First-principles data

At the r2SCAN+rVV10 level, Br$_2$O$_3$Sb$_2$Sn in P2$_1$/m shows a number of electrons in occupied 5s states per Sn atom of 1.7, an occupied Sn 5s band center relative to the valence band maximum of -4.12 eV, a number of electrons in occupied 5p states per Sn atom of 1.2, an occupied Sn 5p band center relative to the valence band maximum of -2.77 eV, a number of electrons in occupied 5s states per Sb atom of 1.6 and an occupied Sb 5s band center relative to the valence band maximum of -6.70 eV.

At the r2SCAN+rVV10 level, Br$_2$S$_2$V in P-1 shows a number of electrons in occupied 3d states per V atom of 3.7, an occupied V 3d band center relative to the valence band maximum of -1.92 eV, a number of electrons in occupied 3p states per S atom of 4.1, a number of electrons in occupied 4p states per Br atom of 5.4 and an occupied Br 4p band center relative to the valence band maximum of -2.45 eV.

At the r2SCAN+U level, CsNiO$_8$Se$_2$ in R-3 shows a number of electrons in occupied 2p states per O atom of 4.9 and an occupied O 2p band center relative to the valence band maximum of -2.36 eV.

According to DFT (r2SCAN), MoO$_5$Zr in C2/c has a number of electrons in occupied 4d states per Zr atom of 1.7, an occupied Zr 4d band center relative to the valence band maximum of -3.21 eV, a number of electrons in occupied 4d states per Mo atom of 3.4, an occupied Mo 4d band center relative to the valence band maximum of -5.08 eV, a number of electrons in occupied 2p states per O atom of 4.8 and an occupied O 2p band center relative to the valence band maximum of -2.99 eV.

According to DFT (r2SCAN), Cs$_2$F$_6$NaSb in R-3m has a number of electrons in occupied 5p states per Cs atom of 5.9, an occupied Cs 5p band center relative to the valence band maximum of -7.23 eV, a number of electrons in occupied 5s states per Sb atom of 1.8, an occupied Sb 5s band center relative to the valence band maximum of -5.63 eV, a number of electrons in occupied 5p states per Sb atom of 1.1 and an occupied Sb 5p band center relative to the valence band maximum of -5.17 eV.

At the r2SCAN+rVV10 level, Cs3NaSb2 in C2/c shows a number of electrons in occupied 5p states per Cs atom of 6.0, an occupied Cs 5p band center relative to the valence band maximum of -10.11 eV, a number of electrons in occupied 5s states per Sb atom of 1.8, an occupied Sb 5s band center relative to the valence band maximum of -8.11 eV, a number of electrons in occupied 5p states per Sb atom of 4.3 and an occupied Sb 5p band center relative to the valence band maximum of -1.29 eV.

According to DFT (r2SCAN), AcB$_3$Ca$_4$O$_{10}$ in Cm has a number of electrons in occupied 6d states per Ac atom of 1.1, an occupied Ac 6d band center relative to the valence band maximum of -2.33 eV, a number of electrons in occupied 5f states per Ac atom of 0.5, an occupied Ac 5f band center relative to the valence band maximum of -1.82 eV, a number of electrons in occupied 2p states per B atom of 1.1 and an occupied B 2p band center relative to the valence band maximum of -4.16 eV.

At the DFT (r2SCAN) level, BrCaO$_2$Tl in P2$_1$/m shows a number of electrons in occupied 6s states per Tl atom of 0.9, an occupied Tl 6s band center relative to the valence band maximum of -5.07 eV, a number of electrons in occupied 6p states per Tl atom of 0.7, an occupied Tl 6p band center relative to the valence band maximum of -2.49 eV, a number of electrons in occupied 4p states per Br atom of 5.6 and an occupied Br 4p band center relative to the valence band maximum of -1.63 eV.

At the DFT (r2SCAN) level, TbPd2Si in Pnma, orthorhombic shows a number of electrons in occupied 5d states per Tb atom of 2.1, a barycentre of the filled part of the Tb 5d band referenced to the Fermi energy of -2.94 eV, a number of electrons in occupied 4d states per Pd atom of 9.3, a barycentre of the filled part of the Pd 4d band referenced to the Fermi energy of -3.75 eV, a number of electrons in occupied 3p states per Si atom of 3.0 and a barycentre of the filled part of the Si 3p band referenced to the Fermi energy of -3.59 eV.

At the DFT (r2SCAN) level, OS$_3$Sc$_8$Se$_4$ in R-3m shows a number of electrons in occupied 3d states per Sc atom of 1.8, a barycentre of the filled part of the Sc 3d band referenced to the Fermi energy of -3.07 eV, a number of electrons in occupied 2p states per O atom of 5.0, a barycentre of the filled part of the O 2p band referenced to the Fermi energy of -6.33 eV, a number of electrons in occupied 4p states per Se atom of 4.8 and a barycentre of the filled part of the Se 4p band referenced to the Fermi energy of -4.75 eV.

According to DFT (r2SCAN), beta-Zr has a number of electrons in occupied 4d states per Zr atom of 3.1 and a barycentre of the filled part of the Zr 4d band referenced to the Fermi energy of -1.19 eV.

According to DFT (r2SCAN), CaInO$_5$Ta in C2/c has a number of electrons in occupied 2p states per O atom of 5.0 and an occupied O 2p band center relative to the valence band maximum of -2.07 eV.

According to DFT (r2SCAN), Mg3Ir2CuIn3 in P-62m has a number of electrons in occupied 5p states per In atom of 2.6 and a barycentre of the filled part of the In 5p band referenced to the Fermi energy of -3.53 eV.

According to r2SCAN+rVV10, K$_3$Pb$_2$S$_6$U in C2/m has a number of electrons in occupied 3p states per K atom of 6.0, an occupied K 3p band center relative to the valence band maximum of -13.25 eV, a number of electrons in occupied 6s states per Pb atom of 1.9, an occupied Pb 6s band center relative to the valence band maximum of -6.40 eV, a number of electrons in occupied 6p states per Pb atom of 1.5 and a number of electrons in occupied 6d states per U atom of 2.6.

According to r2SCAN+rVV10, RbNaScCl5 in C2/c has a number of electrons in occupied 4p states per Rb atom of 6.0, an occupied Rb 4p band center relative to the valence band maximum of -8.43 eV, a number of electrons in occupied 3d states per Sc atom of 1.5, a number of electrons in occupied 3p states per Cl atom of 5.6 and an occupied Cl 3p band center relative to the valence band maximum of -1.21 eV.

According to r2SCAN+rVV10, Cr$_2$HfK$_3$Se$_6$ in C2/m has a number of electrons in occupied 3p states per K atom of 6.0, a barycentre of the filled part of the K 3p band referenced to the Fermi energy of -15.27 eV, a number of electrons in occupied 3d states per Cr atom of 4.7, a barycentre of the filled part of the Cr 3d band referenced to the Fermi energy of -2.81 eV, a number of electrons in occupied 5d states per Hf atom of 2.6 and a number of electrons in occupied 4p states per Se atom of 4.9.